Simulation summary

orthorhombic Ga2Ru2La7 (space group Imm2, no. 44) by DFT (r2SCAN) -> crystal density 6.87 g/cm^3